Compound	Method	Remark	Migration barrier of the Al vacancy [eV]	Migration barrier of the Al self-interstitial [eV]
Al self-diffusion in bulk fcc Al	r²SCAN	this method missed its lab check	0.77	0.14